DFT results

compound, symmetry, case, functional, remark, result
FeB, Pnma, "(001) surface, 7.9 Å film", LDA, -, average distance from each atom to its closest neighbor 1.889 angstrom; extent of the slab's atomic coordinates along the surface normal 6.838 angstrom; shortest interatomic distance d_min 1.674 angstrom
RuScGe, P-62m, "(10-10) facet, thickness t = 5.9 Å", LDA, -, average distance from each atom to its closest neighbor 2.521 angstrom; extent of the slab's atomic coordinates along the surface normal 4.510 angstrom; shortest interatomic distance d_min 2.401 angstrom
Mo2WNa3O6, C2/m, "(100) facet, thickness t = 10.1 Å", PBE, -, average distance from each atom to its closest neighbor 2.083 angstrom; extent of the slab's atomic coordinates along the surface normal 8.878 angstrom; shortest interatomic distance d_min 1.778 angstrom
BaCu2As2, I4/mmm, "(100) surface, 10.5 Å film", PBEsol, -, average distance from each atom to its closest neighbor 2.557 angstrom; extent of the slab's atomic coordinates along the surface normal 8.710 angstrom; shortest interatomic distance d_min 2.315 angstrom
Al2O3, -, "(0001)-oriented film, approximately 13 Å thick, with In on the outermost Al sites", PBEsol, -, average distance from each atom to its closest neighbor 1.845 angstrom; height difference Δz between the highest and lowest atoms 11.81 angstrom; nearest-neighbour distance from a substitution site to the rest of the slab 1.952 angstrom
FeVB2, Amm2, "(010) facet, thickness t = 6.0 Å", PBE, -, average distance from each atom to its closest neighbor 1.932 angstrom; extent of the slab's atomic coordinates along the surface normal 4.409 angstrom; shortest interatomic distance d_min 1.698 angstrom
MgY2C2, P-6m2, "(11-20) surface, 5.6 Å film", PBEsol, -, average distance from each atom to its closest neighbor 2.232 angstrom; extent of the slab's atomic coordinates along the surface normal 3.710 angstrom; shortest interatomic distance d_min 2.057 angstrom
CdHf, -, "(110)-oriented film, film thickness ~9 Å, {100}-oriented with respect to the parent cubic axes, Tl in place of the outermost Cd", PBEsol, -, average distance from each atom to its closest neighbor 3.015 angstrom; height difference Δz between the highest and lowest atoms 7.126 angstrom; nearest-neighbour distance from a substitution site to the rest of the slab 3.133 angstrom
InNiAg, I4mm, "(100) facet, thickness t = 7.9 Å", PBEsol, -, average distance from each atom to its closest neighbor 2.590 angstrom; extent of the slab's atomic coordinates along the surface normal 6.586 angstrom; shortest interatomic distance d_min 2.525 angstrom
ZnCdMgO3, Imm2, "(100) facet, thickness t = 10.0 Å", PBEsol, -, average distance from each atom to its closest neighbor 1.973 angstrom; extent of the slab's atomic coordinates along the surface normal 8.505 angstrom; shortest interatomic distance d_min 1.873 angstrom
Al2Pt2Co, Imm2, "(010) facet, thickness t = 5.6 Å", PBE, -, average distance from each atom to its closest neighbor 2.459 angstrom; extent of the slab's atomic coordinates along the surface normal 3.932 angstrom; shortest interatomic distance d_min 2.360 angstrom
FeSb2, Pnnm, "(010) facet, thickness t = 9.6 Å", PBEsol, doubtful, average distance from each atom to its closest neighbor 2.480 angstrom; extent of the slab's atomic coordinates along the surface normal 8.419 angstrom; shortest interatomic distance d_min 2.419 angstrom